Calculated properties

compound, space group, system, functional, remark, result
MnP-type WP, Pnma, -, r²SCAN, -, logarithmic mean energy of the phonons that couple in r2SCAN 19.2 meV; London penetration depth without defects in r2SCAN 65 nm; coherence length without defects in r2SCAN 344 nm; spread of the superconducting gap over the Fermi surface in r2SCAN 41 %; product of λ and the phonons' mean square energy in r2SCAN 294 meV²
MoCrN4, Pmmn, -, HSE, -, computed least direct gap 1.00 eV
CsSbAs, C2/m, -, r2SCAN+rVV10, -, formation energy -0.48 eV per atom
L12 Ni3Sn, Pm-3m, -, "r2SCAN, quasi-harmonic to first order", -, mean linear thermal expansion at 300 K by r2SCAN 12.0 10⁻⁶/K; mean linear thermal expansion from 300 to 1000 K by r2SCAN 12.7 10⁻⁶/K; mean Grüneisen parameter at 300 K by r2SCAN 2.10; thermal pressure coefficient at 300 K by r2SCAN 6.58 MPa/K
ordered Li2MgGa0.5Al0.5, P-4m2, -, r²SCAN, -, resistivity at 300 K of a square wire 8 nm wide in r2SCAN 22.8 μΩ cm; product of density and phonon-limited resistivity at 300 K 18.4 μΩ cm g/cm³
Ni2GeO4, Fd-3m, -, r2SCAN+U, -, formation energy -1.59 eV per atom
Nb2Au3Ag3Te8, R3m, "temperature: 300, bands: hse06, carriers: holes, doping: 19", "strained cells' levels (r2SCAN, without spin-orbit coupling)", -, holes' deformation potential 1.3 eV
calcite-type AlBO3, R-3c, -, "r2SCAN's bands and phonons, by Fröhlich's formula", -, "Fröhlich coupling α of the more strongly coupled carrier, with r2SCAN's phonons 3.2"
ordered Hg0.5Zn0.5Te, Ibam, -, r2SCAN+rVV10, -, bulk modulus 25 GPa
ZnAlAsSe, P3m1, -, r2SCAN+rVV10, -, computed band gap 1.44 eV
TiZr2B6, P6/mmm, -, "phonons alone in PBEsol, at 300 K", -, mean free path of electrons at 300 K 44.7 nm
Zn3SiAs2Se2, P-4m2, (114) surface plane, r²SCAN, -, ionization potential 5.49 eV
IrMo6Si, Pm-3, (321) surface plane, GGA-PBEsol, -, surface energy 3.18 J/m²
NbAu2CuTe4, P-42m, "temperature: 600, bands: hse06, carriers: electrons, doping: 19", perturbation theory (r2SCAN), -, "electronic permittivity, as AMSET was given it 9.5"
Pt3GeO8, P2/m, -, HSE, -, volume 10.3 Å³ per atom
ordered CsSn0.5Ge0.5Te2, P2_1/c, -, r2SCAN+rVV10, -, volume 41.7 Å³ per atom
ordered Cs2Te1.5S1.5, P1, (001) surface plane, r²SCAN, -, surface energy 0.16 J/m²
TaTiCrO6, P312, "gap: HSE06, wavelength: 193, thickness: 500", r²SCAN, -, computed Kane energy of the transition across the least direct gap 0.02 eV
AgLuP2S6, P-31c, -, HSE06+D3, -, volume 21.0 Å³ per atom
NaSbSe2, Fd-3m, -, r²SCAN, without LO-TO splitting, highest zone-center phonon frequency 186 cm⁻¹
MoO2F2, Cmcm, -, r²SCAN, -, bulk modulus 29 GPa
PbSbSeSF, C2/m, -, HSE06+D3, -, static dielectric constant 45.8
Ti2Co2Ir2BeZn, R-3m, -, r²SCAN, -, formation energy -0.55 eV per atom
TlTi3, Pm-3n, -, r²SCAN, -, density 7.98 g/cm³; energy above competing phases 8 meV/atom; cohesive energy 4.10 eV/atom; states at Fermi level 1.00 per eV per atom
Mg2Hg, P4/nmm, (101) surface, r²SCAN, -, work function 3.46 eV
LaAlGeO5, Pbam, -, r²SCAN, -, density 5.74 g/cm³; cohesive energy 6.15 eV/atom
Ti4Gd3SbO14, P2_1, temperature: 300, r2SCAN+U, without scattering by spins, lattice thermal conductivity in its best direction at 300 K by the Boltzmann equation in r2SCAN+U 3.35 W/(m K); mean lattice thermal conductivity with one isotope of each element at 300 K by the Boltzmann equation in r2SCAN+U 2.60 W/(m K); lattice thermal conductivity along a at 300 K by the Boltzmann equation in r2SCAN+U 3.35 W/(m K); lattice thermal conductivity along b at 300 K by the Boltzmann equation in r2SCAN+U 2.35 W/(m K); lattice thermal conductivity along c at 300 K by the Boltzmann equation in r2SCAN+U 2.12 W/(m K)
Ga7ZnBa2, P-4m2, -, r²SCAN, -, volume 22.1 Å³ per atom
ZnSb2, P4_12_12, "temperature: 900, bands: hse06, carriers: electrons, doping: 19", r2SCAN's bands fitted to HSE06's (with spin-orbit coupling), -, "band gap of the bands used, in HSE06 with spin-orbit coupling 1.23 eV"
CrFeKCs3O8, P3m1, -, r2SCAN+U, the magnetic order is undecided, largest atomic moment 1.41 μB; magnetisation 0.00 T; lead of parallel spins over the best other order 0.0 meV per magnetic atom
W2NiO6, P4_2/mnm, -, r2SCAN+U, -, largest atomic moment 1.67 μB; magnetisation 0.00 T; lead of parallel spins over the best other order -41 meV per magnetic atom
Mn2HF3, P21/c, -, r2SCAN+U, -, density 3.69 g/cm³